Computed values

HSE06 predicts that a film, in (100) orientation, of Y₂IrSi₂ (about 13 Å thick, orientation given in the ordered crystal's axes, with lutetium in place of the outermost yttrium) has a density of states within about 0.2 eV of the Fermi energy of 0.447 states/eV per atom.

HSE06 gives LaZrAs (space group #129) a density of states within about 0.2 eV of the Fermi energy of 0.572 states/eV per atom.

vdW-DF-C09 predicts that the (110) surface of VRh3Ga2 (space group P4/mmm) (8.0 Å film) has a density of states within about 0.2 eV of the Fermi energy of 0.653 states/eV per atom.

LDA gives a film, in (001) orientation, of NiAu₂Zn₂ (about 11 Å thick, orientation given in the ordered crystal's axes, with copper in place of the outermost zinc) a density of states within about 0.2 eV of the Fermi energy of 0.392 states/eV per atom.

PBEsol predicts that a Hf₄VN₄(100) slab (space group #87) (13.8 Å thin film) has a density of states within about 0.2 eV of the Fermi energy of 0.461 states/eV per atom.

HSE12s gives an Y₄ScCu₅(101) slab (space group #123) (13.3 Å thin film) a density of states within about 0.2 eV of the Fermi energy of 0.581 states/eV per atom.

r²SCAN+SOC gives LaAlSi2 (space group P-3m1) a density of states within about 0.2 eV of the Fermi energy of 0.290 states/eV per atom.

optPBE-vdW predicts that the (100) surface of Rh2AgGa2 (space group P4/mbm) (14.2 Å film) has a density of states within about 0.2 eV of the Fermi energy of 0.424 states/eV per atom.

r²SCAN gives a SnPtGe(110) slab (space group #216) (4.4 Å thin film) a density of states within about 0.2 eV of the Fermi energy of 0.408 states/eV per atom.

LDA predicts that the (101) surface of KRh2P2 (space group I4/mmm) (3.7 Å film) has a density of states within about 0.2 eV of the Fermi energy of 0.920 states/eV per atom.

HISS predicts that a film, in (110) orientation, of SrCaAuAg (roughly 8 Å in thickness, outermost Ag sites occupied by Hg) has a density of states within about 0.2 eV of the Fermi energy of 0.692 states/eV per atom.

HSE06 gives the (110) surface of Ti4Mo (space group I4/m) (10.1 Å film) a density of states within about 0.2 eV of the Fermi energy of 0.975 states/eV per atom.